r2SCAN gives anion-doped polar o-ZrO2 with 1.56% of the anion sites occupied by C and 1.56% of the O sites vacant as charge compensation (unstrained Zr32CO62 supercell) an ε_r^S (static, mean) of 28.1, a clamped static relative permittivity along a (long axis) of 21.8, a low-frequency dielectric constant along [010], clamped cell of 30.1 and a static dielectric constant along the polar c axis at fixed strain of 32.3.
r2SCAN predicts that an H atom (neighbours In at 1.80 Å (which has 5 O); nearest O at 2.74 and 2.76 Å) at interstitial H (charge -1; as H on metal; nearest metals In at 1.8 Å, In at 2.7 Å, Zn at 2.9 Å, In at 2.9 Å and Zn at 3.5 Å) in indium zinc oxide (amorphous, 1 In per 1 Zn) (remark: such values missed their lab check, which had only other elements; a learned potential made the glass; the structure isn't a minimum in HSE06; usually not the lowest form at this charge) has a ²H quadrupole coupling constant C_Q of 0.049 MHz and an asymmetry η_Q of the quadrupole coupling tensor of 0.02.
rev-vdW-DF2 predicts that the band of the bend of SH bonded to three Zn (the lower in wavenumber of 2 such; one mode per cell) at the reacting site before the step S-H* + HfCl4 → S-HfCl3* + HCl on zinc-blende ZnS(110), with one H2S for each top Zn, a third of them split into SH and H (1.2 nm² cell) has a harmonic normal-mode frequency of 549 1/cm.
HISS gives interstitial O near the interface of SiO2 on GaN(1-100) (5.4 Å into the GaN from interface 1, bonded to 4 Ga at charge +2, bonded to 1 Ga + 1 N at charge 0) (remark: one site in one model; shallow levels aren't counted; includes a wider rearrangement of the stack; the defect moves or rebonds away from this site) a stable charge state q at E_F = E_V (GaN) of 2 e and a stable defect charge state at E_F = E_C of GaN of 0.00 e.
HISS predicts that regular Si-Si bond + O, near the SiO2/Si0.75Ge0.25(001) interface (Si0.75Ge0.25 strained to Si) (1.6 Å from interface 1 on the Si0.75Ge0.25 side) (remark: one site in one model; not checked against measurements) has a detachment energy of oxygen as a free atom, with the charge state staying at 0 of 7.16 eV, a binding energy relative to an isolated O atom (positive if bound) with the Fermi level at the valence band maximum of Si0.75Ge0.25 of 7.16 eV, an O binding energy E_b (free-atom reference, positive if bound, E_F at Si0.75Ge0.25 midgap) of 7.16 eV and an O binding energy relative to the gas-phase atom (positive when bound, electron chemical potential at the Si0.75Ge0.25 CBM) of 7.16 eV.
r2SCAN gives B bound to the C vacancy in ditantalum carbide (Ta2C) [P-3m1, #164] (remark: not checked against measurements) a base-10 logarithm of the number of vacancies per host atom needed to bind half of the boron atoms at 100 °C of -44.5, a base-10 logarithm of the number of vacancies per host atom needed to bind half of the boron atoms at 400 °C of -24.7 and a base-10 logarithm of the number of vacancies per host atom needed to bind half of the boron atoms at 800 °C of -15.5.
r2SCAN predicts that copper replacing gallium (Cu_Ga) in zinc-blende gallium monoarsenide (total magnetic moment 2 μB for q = 0 and 1 μB for q = -1) (remark: depends on the cell's size; this method missed its lab check) has an acceptor ionization energy (0/-1) of 0.18 eV and an acceptor level (0/-1) below E_c of 0.78 eV. In experiments on GaAs (F-43m), the defect level above the valence band is 240 meV (for Cu, acceptor, one of three levels) and the defect level above the valence band is 0.24 eV (for Cu, acceptor, one of five levels).
DD-PBE0 + transition-state theory with r2SCAN prefactors predicts that H_i in a-In-Mg-O (In:Mg = 5:1) (remark: a learned potential made the glass; the activation energy is too high, to judge by measurements on In-Ga-Zn oxides) has a sample-to-sample σ of the diffusion activation energy E_a(D), charge +1, temperature range 100–400 °C of 0.27 eV.
rev-vdW-DF2 predicts that the band of the antisymmetric Si-N stretch of N bonded to Hf and two Si (one mode per cell) at the reacting site before the step N-HfCl2(NH2)* + NH3 → N-HfCl(NH2)2* + HCl (earlier: HfCl4 binds at N-H and loses Cl as HCl, then NH3 replaces the grafted group's Cl with NH2, releasing HCl) on β-Si3N4(0001) surface terminated with 6.0 NH2 and 6.0 NH per nm² (A_cell = 1.5 nm²) (remark: such values missed their lab check in r2SCAN+rVV10) has a harmonic normal-mode frequency of 1034 1/cm.
ωB97M-V/SMD//B3LYP-D4 with no outer waters predicts that aqueous [Ti(H3SiO4)(H2O)5]²⁺ (octahedral, doublet, ligand bound by 1 O, protonated at O ×3; ligand, in any protonation state: silicate) has a HOMO eigenvalue of -9.116 eV, an E_LUMO (possibly a diffuse state) of 0.267 eV, a solvation energy ΔE_solv in implicit solvent of -979.8 kJ/mol and a dipole moment about the center of mass of 22.29 D.
r2SCAN predicts that an In atom (bonded to 6 O; 2.56 Å from the defect) at interstitial H (charge +1; as a hydroxyl; nearest metals In at 2.4 Å, Zn at 2.6 Å, In at 2.6 Å, In at 2.9 Å and Ga at 3.0 Å) in amorphous In-Ga-Zn oxide (In:Ga:Zn = 3:1:1) (remark: such values missed their lab check, which had only other elements; a learned potential made the glass) has a ¹¹⁵In quadrupolar coupling constant C_Q of 270 MHz and an asymmetry η_Q of the quadrupole coupling tensor of 0.61.
ωB97M-V/SMD//B3LYP-D4 predicts that the aqueous oxidation of the Ge-H bond of Ge(GeH3)3-H (a cluster model of germanium) by H2O2 with F⁻ (microsolvated by 3 additional waters, 1 M etchant with its components preassociated, oxidation in a single step) (remark: this method missed its lab check; B3LYP-D4 and ωB97M-V disagree, so the saddle may be misplaced; probably too high, as this functional overestimates saddles with a long O-O bond; ωB97M-V's barriers for Ge and SiGe are far above those from measured etch rates) has a ΔG‡(25 °C, largest rise from reactants or any earlier minimum) of 156.4 kJ/mol and a log10 of the reaction rate per bond in 1/s from the Eyring equation at 25 °C with the preassociated etchant complex at 1 M of -14.6.
ωB97X-D3(BJ) predicts that gaseous Nb(SiMe3)Cl4⁻ (doublet, anion of: tetrachloro(trimethylsilyl)niobium) has a charge on the Nb atom from Hirshfeld population analysis (HPA) of 0.48 e, a Hirshfeld charge on the trimethylsilyl ligand of -0.26 e, a min. signed Hirshfeld charge on one Cl atom of -0.33 e, a maximum Hirshfeld atomic charge q_max(Cl) of -0.27 e, a Hirshfeld ρ_s(Nb) of 0.82 and a Hirshfeld spin population of the SiMe3 ligand of 0.03.
HSE06 predicts that osmium replacing hafnium (Os_Hf) in m-hafnium dioxide (charge +2, spin 1, about C1 symmetry, nucleus: O with 1 Os at 1.97 Å and 2 Hf at 2.12 Å, 1.97 Å from the atom with the most spin) has a ¹⁷O Fermi contact term of -4.48 MHz, a ¹⁷O dipolar hyperfine coupling T (A∥ = a_iso + 2T) of -4.12 MHz, a nuclear quadrupole coupling constant of ¹⁷O of -5.82 MHz, an asymmetry of the EFG tensor of 0.34, a net spin within the atom's Voronoi cell of 0.054 electrons and a net s-electron spin within the atom's projector augmented-wave sphere of 0.001 electrons.
r2SCAN+rVV10 gives the TaC(100)-supported Sb_5 cluster (bare support) (unreacted with the surface) (remark: this method missed its lab check) a flat-lying to heaped or upright conversion energy of 0.53 eV.
r2SCAN gives an O atom (bonded to 3 In; 3.86 Å from the defect) at interstitial H (charge -1; as H on metal; nearest metals In at 1.9 Å, In at 2.1 Å, Ga at 2.3 Å, Ga at 2.6 Å and In at 2.8 Å) in amorphous InGaZnO_x (In/Ga/Zn molar ratio 10/1/1) (remark: not checked against measurements; a learned potential made the glass; usually not the lowest form at this charge; without the cell's charged background, about 0.2 eV higher per unit of positive charge; with the core hole its sign may differ) an O 1s binding energy shift in the initial-state approximation, relative to the O mean in the pristine film of -0.35 eV and an initial-state contribution to the O 1s binding energy shift, referenced to the same atom with no defect present of -0.07 eV.
r2SCAN gives an H atom (neighbours Ga at 1.62 Å (which has 3 O), Zn at 1.88 Å (3 O); nearest O at 2.55 and 2.72 Å) at an O vacancy holding one H (charge 0; as H on metal; the missing O was bonded to 2 Ga and 1 Zn; nearest metals Ga at 1.7 Å, Ga at 1.9 Å, Zn at 2.0 Å, Zn at 3.1 Å and Ga at 3.3 Å) in gallium zinc oxide (amorphous, 2 Ga per 1 Zn) (remark: not checked against measurements; a learned potential made the glass; it may ionize in a larger cell; this form is never the stable one in HSE06) an isotropic hyperfine constant A_iso of ¹H of 99 MHz, a ¹H hyperfine interaction along the principal axis of weakest coupling of 95.0 MHz, a principal ¹H hyperfine coupling constant of intermediate magnitude of 97.0 MHz and a ¹H hyperfine coupling tensor principal component (largest in magnitude) of 106 MHz.
harmonic transition-state theory on r2SCAN+rVV10//rev-vdW-DF2 gives the splitting of surface-bound H2O2 into 2 surface-bound OH fragments on the (110) face of molybdenum already carrying 2.9 (CH3)3CN per square nanometer (lateral cell area: 1.75 nm²) (remark: the same calculation in rev-vdW-DF2 missed its lab check on clean surfaces' barriers; no saddle, as the path falls straight to the products; may be too fast, as any rise to the separated fragments isn't counted; a reactant or product has no intact minimum) a base-10 logarithm of the per-site reverse rate constant in s⁻¹ at 300 °C and unit coverages of -36.9.
HSE06 predicts that Si on Al's site next to Si on Al's site in θ-Al2O3 [C2/m] (charge +1, spin 1/2, on the Al site with 4 O at a mean 1.77 Å and the Al site with 4 O at a mean 1.77 Å, about Cs symmetry, nucleus: Al with 6 O at 1.86 to 2.06 Å, 3.43 Å from the atom with the most spin, mean of 2 alike) (remark: this charge is never the stable one; the isotropic part lacks core polarization) has a ²⁷Al Fermi contact coupling A_iso of 19.5 MHz and a ²⁷Al anisotropic hyperfine constant b (A∥ = a + 2b) of 1.33 MHz.
r2SCAN+rVV10//rev-vdW-DF2 gives the reaction Mo((CH3)3CN)2(N(CH3)2)2(g) + 2 SiH4(g) → MoSi2(s) + 2 CH3C(CH2)CH3(g) + 4 HCN(g) + 9 H2(g) (remark: this method missed its lab check, putting depositions too far uphill) an electronic reaction energy ΔE_r of 7.90 eV, a Gibbs free energy of reaction at 200 °C and 1 bar partial pressure of each gas of -1.41 eV, a Gibbs free energy of reaction at 300 °C and 1 bar partial pressure of each gas of -3.02 eV and a Gibbs free energy of reaction at 400 °C and 1 bar partial pressure of each gas of -4.64 eV.
r2SCAN+rVV10 gives a C atom (bonded to 3 H and C; one of 2 alike) of intact adsorbed acetylacetone (enol) on (0001)-oriented hexagonal La2O3 with a hydroxylated surface carrying 10.0 OH sites per nm² (coverage = 0.83/nm2) (remark: one of several forms of this termination; the surface is metastable, as it has a lower form; at best metastable, as a reacted form is lower; a bond of the surface opens) a C-H bond distance of 1.09 Å, an internuclear distance of the carbon-carbon bond of 1.53 Å and a vertical offset Δz from the highest non-H atom of the pre-adsorption surface of 2.0 Å.
rev-vdW-DF2 predicts that subsurface interstitial F under the Sc-terminated ScSi(010) surface (axes c < a < b, 1.7 F atoms/nm², most stable site up to 2.15 Å deep) (remark: run without spin, though it may be magnetic; metastable, as a structure with a displaced host atom lies lower) has a F local vibrational mode (LVM) frequency, lowest of three, host frozen of 243 1/cm, a middle of the three vibrational frequencies of F (host atoms fixed) of 308 1/cm and a F local vibrational mode (LVM) frequency, highest of three, host frozen of 382 1/cm.
r2SCAN-D4//ωB97X-D3(BJ) gives the gas-phase dissociative electron attachment e⁻ + AsH(OiPr)2 → AsH(OiPr)⁻ + OiPr (remark: not checked against measurements) a thermodynamic threshold (T = 0 K) of 1.98 eV.
r2SCAN on HSE06 geometries gives the complex formed by a hydrogen interstitial and gallium replacing aluminum (H_i–Ga_Al) in 2H-aluminium nitride (0 charge state, S = 1/2, symmetry close to Cs) (remark: this charge is never the stable one) a net unpaired spin on all aluminum atoms combined of 0.07 electrons, a net unpaired spin on all gallium atoms combined of 0.00 electrons, a net unpaired spin on all hydrogen atoms combined of 0.53 electrons and a net unpaired spin on all nitrogen atoms combined of 0.40 electrons.
LDA predicts that an antiparallel bilayer of H-WTe2 on HfS2 in AbC BaB stacking (stacking listed bottom to top, anions in uppercase, layers strained to a common in-plane lattice constant) (remark: not checked against measurements; rough, as the gap is nearly or fully closed) has a vacuum-aligned VBM (upper-side vacuum) of -5.011 eV and a conduction band edge E_c relative to the vacuum level on the upper side of -5.130 eV.
r2SCAN+rVV10 gives the band of the C-C stretch of CH bonded to two C and Hf (one mode per cell) at the reacting site before the step O-H* + (O)2Hf(C5H5)(NMe2)* → (O)3Hf(C5H5)* + HNMe2 (earlier: HfCp(NMe2)3 binds at O-H and loses NMe2 as HNMe2, then the grafted group loses NMe2 as HNMe2 to another O-H) on a-SiO2 surface at a coverage of 4.1 OH/nm² (A_cell = 1.5 nm²) (remark: such values missed their lab check in r2SCAN+rVV10; one small patch, and a learned potential made the glass) a harmonic normal-mode frequency of 1148 1/cm and a harmonic wavenumber after deuteration (H → D) of 1088 1/cm.
ωB97M-V/SMD//B3LYP-D4 gives the attack of H3PO4(aq) that breaks the Si–N bond of Si(NH2)2(OH)-NHSiH3 (a cluster representing silicon nitride) (4 added explicit waters, c(etchant) = 1 mol/L, along the associative path) (remark: this method missed its lab check) a ΔE_elec(separated reactants → TS4, H transfer) of -117.6 kJ/mol, an electronic energy change from the separate reactants to the fourth intermediate (adduct) of -124.6 kJ/mol, an electronic energy of the fifth transition state relative to the separated reactants (2 H transfers) of -105.5 kJ/mol, an electronic energy change from the separated reactants to the fifth intermediate (an adduct) of -172.7 kJ/mol, a SCF energy of TS6 relative to the separated reactants, Si-N bond rupture of -137.8 kJ/mol and an electronic energy of the product complex relative to the isolated reactants of -176.5 kJ/mol.
r2SCAN+rVV10 gives an isolated Pd adatom on Ir(111) (remark: this method missed its lab check on barriers) a hopping barrier along the easiest diffusion direction of 0.195 eV.
LAK on r2SCAN geometries predicts that an O atom (bonded to 3 In and 1 Zn; 3.27 Å from the defect) at an O vacancy with one H 2.1 Å away (charge -1; as H on metal; the missing O was bonded to 3 In; the metals nearest to the vacant site are In at 1.7 Å, In at 1.8 Å, In at 2.2 Å, In at 3.6 Å and In at 3.9 Å) in indium zinc oxide (amorphous, 5 In per 1 Zn) (remark: such values missed their lab check; a learned potential made the glass; the structure isn't a minimum in HSE06; metals trap two of the electrons, and in HSE06 such forms are almost never as stable as charge +1) has a nuclear quadrupole coupling constant C_Q of ¹⁷O of 1.84 MHz.
HSE06 predicts that N on O's site next to N on O's site in alpha-quartz GeO2 [P3121] (charge +1, spin 1/2, about C1 symmetry) has a net unpaired spin on all germanium atoms combined of 0.02 electrons, a net unpaired spin on all nitrogen atoms combined of 0.94 electrons and a net unpaired spin on all oxygen atoms combined of 0.05 electrons.
LAK on r2SCAN geometries predicts that a Ga atom (bonded to 4 O; 3.61 Å from the defect) at an O vacancy (charge 0; the missing O was bonded to 3 Ga; nearest metals Ga at 1.5 Å, Ga at 1.7 Å, Ga at 1.9 Å, Ga at 3.6 Å and Ga at 3.6 Å) in indium gallium oxide (amorphous, 1 In per 5 Ga) (remark: such values missed their lab check; a learned potential made the glass) has a C_Q (e²qQ/h) of ⁷¹Ga of -17.2 MHz.
DD-r2SCAN gives the complex formed by zinc replacing gallium and aluminum replacing gallium (Zn_Ga–Al_Ga) in wurtzite gallium mononitride [P6_3mc, #186] (total magnetic moment 1 μB for q = 0 and 0 μB for q = -1) (remark: such barriers missed their lab check, and real ones can be far lower) a classical electron capture barrier at charge 0 from the configuration coordinate diagram of 1.42 eV.